First-principles data

Calculations on MnInF6 in P-1 with r²SCAN + SOC yield a magnetic anisotropy constant of 1.14 MJ/m³, a magnetic anisotropy energy of 0.77 meV per magnetic atom, a magnetic anisotropy field of 6.6 T, a magnetic hardness parameter of 2.76, a bound on the energy product of 37 kJ/m³ and a spin magnetisation of 0.43 T.